First-principles data

- Ag2 Au1 Ca4 Zn1 (R-3m): DFT (r2SCAN) permittivity at 633 nm (ε1) -4.0, permittivity at 633 nm (ε2) 5.6
- trinickel phosphide (Ni3P) (Pnma): DFT (r2SCAN) permittivity at 633 nm (ε1) -6.5, permittivity at 633 nm (ε2) 17
- MgAg6Ga (P4/mmm): DFT (r2SCAN) permittivity at 633 nm (ε1) -18, permittivity at 633 nm (ε2) 8.3
- YSc2MgCu4 (R-3m): DFT (r2SCAN) permittivity at 633 nm (ε1) -5.2, permittivity at 633 nm (ε2) 10
- Ga2 Hg3 I2 (P2/m): r2SCAN+rVV10 permittivity at 633 nm (ε1) 5.8, permittivity at 633 nm (ε2) 3.3
- ordered ScAs0.8P0.2 (I4/m): DFT (r2SCAN) permittivity at 633 nm (ε1) 8.5, permittivity at 633 nm (ε2) 14
- Rh1 S1 Zr3 (Cmcm): DFT (r2SCAN) permittivity at 633 nm (ε1) -1.6, permittivity at 633 nm (ε2) 21
- Fe1 Mn1 Zr1 (Imma): DFT (r2SCAN) permittivity at 633 nm (ε1) 1.8, permittivity at 633 nm (ε2) 29
- Al1 B2 Ir5 Zr2 (P4/mbm): DFT (r2SCAN) permittivity at 633 nm (ε1) 14, permittivity at 633 nm (ε2) 16
- Li2YScAg2In2 (P-4m2): DFT (r2SCAN) permittivity at 633 nm (ε1) 7.5, permittivity at 633 nm (ε2) 18
- Co2PtS4 (Fd-3m): DFT (r2SCAN) permittivity at 633 nm (ε1) 5.6, permittivity at 633 nm (ε2) 20
- Ba1 Pt1 Si1 (P213): DFT (r2SCAN) permittivity at 633 nm (ε1) 6.6, permittivity at 633 nm (ε2) 14
- As2 Sb3 (R-3m): r2SCAN+rVV10 permittivity at 633 nm (ε1) -44, permittivity at 633 nm (ε2) 11
- YScIrAg (F-43m): DFT (r2SCAN) permittivity at 633 nm (ε1) -0.60, permittivity at 633 nm (ε2) 13
- Cu2 Ni3 Se8 (C2/m): DFT (r2SCAN) permittivity at 633 nm (ε1) -5.3, permittivity at 633 nm (ε2) 20
- rhodium germanide (RhGe) (P21/c): DFT (r2SCAN) permittivity at 633 nm (ε1) 9.9, permittivity at 633 nm (ε2) 21
- Al1 Ir1 Rh1 Ti1 (F-43m): DFT (r2SCAN) permittivity at 633 nm (ε1) 11, permittivity at 633 nm (ε2) 21
- Mg5In6 (C2/m): DFT (r2SCAN) permittivity at 633 nm (ε1) -32, permittivity at 633 nm (ε2) 21
- SrRhCu2 (R3m): DFT (r2SCAN) permittivity at 633 nm (ε1) 0.19, permittivity at 633 nm (ε2) 16
- Al3 Co2 La5 (Cmcm): DFT (r2SCAN) permittivity at 633 nm (ε1) -3.0, permittivity at 633 nm (ε2) 22
- Be1 Ga4 Rh5 (P4/mmm): DFT (r2SCAN) permittivity at 633 nm (ε1) 3.9, permittivity at 633 nm (ε2) 17
- Al5 Ba1 Ni2 (Immm): DFT (r2SCAN) permittivity at 633 nm (ε1) -0.67, permittivity at 633 nm (ε2) 14
- In3 La1 Zn1 (I-4m2): DFT (r2SCAN) permittivity at 633 nm (ε1) -3.0, permittivity at 633 nm (ε2) 30
- La2TiRh4As3 (P-4m2): DFT (r2SCAN) permittivity at 633 nm (ε1) 8.6, permittivity at 633 nm (ε2) 17